Simulation summary

lithium magnesium orthosilicate (Li<sub>2</sub>MgSiO<sub>4</sub>) [Pmn2<sub>1</sub>]; DD-r2SCANH; calculated E<sub>gap</sub> 9.17 eV
W3B [Pnma], no spin; DFT (r2SCAN); compression modulus 327 GPa